Computed values

DFT-r2SCAN run on Pd2PtSeS5, 2D slab (remark: doubtful: it includes the strain energy of another functional's geometry) finished: energy of mixing from Pt3SeS5 and Pd3SeS5 as such sheets = -0.051 meV/atom